DFT results

With DFT-r2SCAN, we obtain for CsLiCdS2 in P3m1 a unit-cell parameter a of 4.249 Å, a unit-cell edge length c of 8.397 Å, a mass per unit volume of 4.001 g cm⁻³ and a mean nearest-neighbor separation of 2.714 Å.